DFT results

According to r²SCAN, the rubidium sodium osmium oxide Rb3Na2OsO6 (#12) has a d_NN(Os–O) of 1.90 angstrom, a d_NN(Na–O) of 2.43 angstrom and a d_NN(Rb–O) of 2.70 angstrom.

At the r²SCAN level, intermetallic LaRh3Sn2 (#191) shows a plasma frequency ω_p of 4.16 eV, a root-mean-square Fermi velocity of 5.52 ×10⁵ m/s, an interconnect figure of merit ρλ of 18.3 ×10⁻¹⁶ Ω m², a lowest plasma frequency ω_p of 2.32 eV, a max. plasma freq. of 6.41 eV and a resistivity × MFP along the best axis of 8.65 ×10⁻¹⁶ Ω m².

According to r²SCAN, filled skutterudite Fe4PrSb12 has an occupation n_5p per Sb atom of 3.3 and a DOS-weighted average of E − E_F over occupied Sb 5p states of -3.24 eV.

At the r2SCAN+rVV10 level, HgBrCl (#11) shows an electron effective mass at 4° from [101] of 0.23 m0, an electron effective mass at 9° from [10−1] of 0.62 m0 and an electron effective mass along the b axis of 0.63 m0.